Computed values

At the r²SCAN+D3(BJ) level, triclinic indium sesquitelluride (In$_{2}$Te$_{3}$) [P1] shows an a of 4.271 Å, a cell length b of 4.342 Å and a unit-cell parameter c of 10.41 Å. According to HSE, the monoclinic CdNa$_{6}$Ge$_{2}$ (010) surface [C2/m] (film 5.2 angstroms in thickness) has a work function Φ of 2.38 eV. According to HSE, tetragonal NiCaSb$_{2}$ [P4/nmm] (remark: doubtful: it includes the strain energy of another functional's geometry) has a heat of formation of -0.59 eV per atom. According to r²SCAN, the (110) surface of SrMg4 [I4/m] (5.1 Å film) has a D(E) averaged from about 0.2 eV below to about 0.2 eV above E$_{F}$ of 0.570 states/eV per atom. According to GGA-PBEsol, a thin (110)-oriented layer of Zn$_{2}$Ag$_{6}$Au (approximately 11 Å thick, indexed in the unit cell of the ordered structure) has an a of 5.332 Å, a cell length b of 9.764 Å, a ⟨d$_{NN}$⟩ of 2.622 Å and a thickness excluding van der Waals radii of 10.09 Å. According to HSE, C$_{O}$ in scheelite-type lutetium vanadate [I4$_{1}$/a] (1-in-16 replacement) has a calculated width of the largest electronic gap close to E$_{F}$ of 2.032 eV, a calculated gap between the highest occupied and lowest unoccupied levels of 2.032 eV and a net spin magnetisation per cell of 2 μB. In the lab, undoped LuVO4 (I41/amd) shows a band gap of 3.8 eV (single crystal). According to BLYP, neutral V$_{Hf}$ in a sheet of TiHf$_{2}$Te$_{6}$ (periodic cell with 27 atoms) (remark: doubtful) has a D(E) averaged from about 0.4 eV below to about 0.4 eV above E$_{F}$ of 0.471 states/eV per atom. At the vdW-DF level, Cl$_{Te}$ (site 1 of 2) in rhombohedral Bi$_{3}$Sc$_{8}$AsTe$_{4}$ [R$\bar{3}$m] (1-in-8 replacement) shows a D(E) averaged from about 0.4 eV below to about 0.4 eV above E$_{F}$ of 0.598 states/eV per atom.